{"formula": "ErAs(100) (Fm-3m)/BaTe(100) (Fm-3m) stack", "xc": "r2SCAN+rVV10", "remark": "this method failed a lab check: work of separation", "work of separation [J/m²]": 0.497}
{"formula": "RbBr(110) (Fm-3m)/TaON(100) (P2₁/c) stack", "xc": "r2SCAN+rVV10", "work of separation [J/m²]": 0.530, "shortest distance across [Å]": 2.83, "interface dipole [eV]": -1.48}
{"formula": "TlInS₂(10-12) (P6₃/mmc)/SrTiO₃(100) (Pm-3m) stack, lattice match 3", "xc": "r2SCAN+rVV10", "work of separation [J/m²]": 0.728, "shortest distance across [Å]": 2.61, "interface dipole [eV]": 0.0983}
{"formula": "KLaO₂(0001) (R-3m)/MgV₂O₆(001) (C2/m) stack", "xc": "r2SCAN+rVV10", "work of separation [J/m²]": 0.292, "shortest distance across [Å]": 2.83, "interface dipole [eV]": -2.69}
{"formula": "Sm(0001) (P6₃/mmc)/HgCdO₂(100) (C2/m) stack", "xc": "r2SCAN+rVV10", "remark": "this method failed a lab check: work of separation", "work of separation [J/m²]": 4.16}
{"formula": "GeTe(11-20) (R3m)/Cu₂CdGeTe₄(110) (I-42m) stack", "xc": "r2SCAN+rVV10", "work of separation [J/m²]": 0.586, "shortest distance across [Å]": 2.41, "interface dipole [eV]": -0.0388}
{"formula": "Pm-3m LaMg(100) on P-31m BaSb2O6(10-11)", "xc": "r2SCAN+rVV10", "shortest distance across [Å]": 1.96, "interface dipole [eV]": -1.73}
{"formula": "film of BeTe(110) (F-43m) on La₂O₃(0001) (P-3m1)", "xc": "r2SCAN+rVV10 with HSE06 band edges", "valence offset (film less substrate) [eV]": 1.91, "conduction offset (film less substrate) [eV]": -0.976}
{"formula": "film of BiTaO₄(010) (Pnna) on TiO₂(101) (I4₁/amd)", "xc": "r2SCAN+rVV10 with HSE06 band edges", "valence offset (film less substrate) [eV]": 2.26, "conduction offset (film less substrate) [eV]": 2.89}
{"formula": "Sr₂B₂O₅(001) (P2₁/c)/BaCu₂S₂(100) (Pnma) stack", "xc": "r2SCAN+rVV10", "work of separation [J/m²]": 1.14, "shortest distance across [Å]": 1.93, "interface dipole [eV]": -1.58}
{"formula": "CsAgO(110) (I4/m)/SrWO₄(001) (I4₁/a) stack", "xc": "r2SCAN+rVV10", "work of separation [J/m²]": 0.421, "shortest distance across [Å]": 2.60, "interface dipole [eV]": -1.87}
{"formula": "Au(100) (Fm-3m)/Cu₂ZnGeTe₄(001) (I-4) stack", "xc": "r2SCAN+rVV10 with HSE06 band edges", "remark": "this method failed a lab check: a barrier's change between two metals on one substrate", "electron barrier [eV]": 0.225, "hole barrier [eV]": 0.164}
{"formula": "Cd₄OS₃", "sg": "Pmn2₁", "xc": "r²SCAN", "bulk modulus [GPa]": 69}
{"formula": "film of K₂Pt(110) (Fm-3m) on CdZnTe₂(100) (P-4m2) [zincblende (110)]", "xc": "r2SCAN+rVV10 with HSE06 band edges", "valence offset (film less substrate) [eV]": -0.329, "conduction offset (film less substrate) [eV]": -0.0330}
{"formula": "Na(110) (Im-3m)/GeTe(11-20) (R3m) stack", "xc": "r2SCAN+rVV10", "remark": "this method failed a lab check: work of separation", "work of separation [J/m²]": 0.905}
{"formula": "Ni(100) (Fm-3m)/SrTiN₂(001) (P4/nmm) stack", "xc": "r2SCAN+rVV10", "shortest distance across [Å]": 1.94, "interface dipole [eV]": 2.87}
{"formula": "V₃B₂(100) (P4/mbm)/LaMg(110) (Pm-3m) stack", "xc": "r2SCAN+rVV10", "work of separation [J/m²]": 3.19, "shortest distance across [Å]": 2.57, "contact potential [eV]": 0.782}
{"formula": "InGaN₂(010) (Pmc2₁) [wurtzite (10-10)]/BaCu₂O₂(100) (I4₁/amd) stack", "xc": "r2SCAN+rVV10", "work of separation [J/m²]": 1.51, "shortest distance across [Å]": 1.88, "interface dipole [eV]": 1.09}
{"formula": "Zn₂SnSiN₄", "sg": "Pmn2₁", "xc": "HSE", "computed band gap [eV]": 2.6}
{"formula": "AlN(10-10) (P6₃mc)/Al₂O₃(01-12) (R-3c) stack", "xc": "r2SCAN+rVV10", "work of separation [J/m²]": 1.53, "shortest distance across [Å]": 1.84, "interface dipole [eV]": 0.0891}
{"formula": "Cd(0001) (P6₃/mmc)/Au(111) (Fm-3m) stack", "xc": "r2SCAN+rVV10", "work of separation [J/m²]": 1.85, "shortest distance across [Å]": 3.00, "contact potential [eV]": -1.31}
{"formula": "ErMg(100) (Pm-3m)/TaN(100) (Fm-3m) stack, lattice match 2", "xc": "r2SCAN+rVV10", "work of separation [J/m²]": 2.59, "shortest distance across [Å]": 2.14, "contact potential [eV]": -0.0345}
{"formula": "Nb(110) (Im-3m)/InTaO₄(010) (P2/c) stack", "xc": "r2SCAN+rVV10", "shortest distance across [Å]": 2.10, "interface dipole [eV]": 1.01}
{"formula": "R-3m NaLuS2(0001) on P-6m2 InSe(0001)", "xc": "r2SCAN+rVV10 with HSE06 band edges", "valence offset (film less substrate) [eV]": 0.919, "conduction offset (film less substrate) [eV]": 3.07}
{"formula": "Au(111) (Fm-3m)/InNbO₄(010) (P2/c) stack", "xc": "r2SCAN+rVV10 with HSE06 band edges", "remark": "this method failed a lab check: a barrier's change between two metals on one substrate", "electron barrier [eV]": 2.06, "hole barrier [eV]": 2.81}
{"formula": "Mo on top of ZnS(110)", "xc": "r2SCAN with HSE06 band edges", "remark": "this method failed a lab check: a barrier's change between two contacts on one III–V crystal; this method failed a lab check: a barrier's change between two nitrides or other such compounds on Si or Ge", "electron barrier [eV]": 1.44, "hole barrier [eV]": 1.92}
{"formula": "osbornite (titanium(III) nitride)", "xc": "GGA-PBEsol", "bulk modulus [GPa]": 302, "expt.": "bulk modulus 292 GPa"}
{"formula": "Cr3Hf on amorphous ZrO2", "xc": "r²SCAN", "remark": "a learned potential made the glass; this method failed a lab check: effective work function on HfO₂", "effective work function [eV]": 3.84}
{"formula": "Nd(0001) (P6₃/mmc)/BeTe(110) (F-43m) stack", "xc": "r2SCAN+rVV10", "shortest distance across [Å]": 2.86, "interface dipole [eV]": -0.708}
{"formula": "ZrN(100)–1L-PtSe₂ interface", "xc": "r2SCAN+rVV10 with HSE06 band edges", "remark": "this method failed a lab check: a barrier's change between two contacts, against spectra", "electron barrier [eV]": 0.635, "hole barrier [eV]": 1.11}
{"formula": "InAlP (In fraction 0.625)/InAlAs (In fraction 0.4375) heterojunction grown on GaP₀.₅Sb₀.₅(001)", "xc": "HSE06+SOC", "electron barrier from the first layer into the second [eV]": -0.152, "hole barrier from the first layer into the second [eV]": -0.387, "computed first layer's gap [eV]": 2.16, "computed second layer's gap [eV]": 1.63}
{"formula": "FePt(101) (P4/mmm)/KPrTe₂(0001) (R-3m) stack", "xc": "r2SCAN+rVV10", "shortest distance across [Å]": 3.28, "interface dipole [eV]": 2.39}